Within DD-PBE0 on HSE06 geometries, Fe incorporated on the La sublattice in hexagonal lanthanum(III) oxide (space group P3̄m1) (charge 0, spin 5/2, about C3v symmetry, nucleus: Fe with 4 O at 1.90 to 1.93 Å, part of the defect and with the most spin) (remark: transition-metal guests' couplings missed their lab check; the orbital term is left out, and may be large) is found to have an isotropic component of the ⁵⁷Fe A tensor of -15.8 MHz and a ⁵⁷Fe dipolar hyperfine parameter A_dip (A∥ = A_iso + 2A_dip) of -0.01 MHz.

Within HSE, Fe incorporated on the Ge sublattice in rutile germanium oxide (charge 0, spin 1, about D2h symmetry, nucleus: Fe with 6 O at 1.87 to 1.88 Å, part of the defect and with the most spin) (remark: transition-metal guests' couplings missed their lab check; the orbital term is left out, and may be large) is found to have an isotropic component of the ⁵⁷Fe A tensor of -15.7 MHz and a ⁵⁷Fe dipolar hyperfine parameter A_dip (A∥ = A_iso + 2A_dip) of 11.8 MHz.